{"compound": "RuCp2 adsorbed on bare NiAl(110)", "system": "coverage 1.08 per nm², intact", "method": "r2SCAN+rVV10", "smallest interatomic distance between non-bonded adsorbate H and surface Ni atoms [Å]": 2.74, "largest Ru-C bond length change upon adsorption [Å]": 0.017}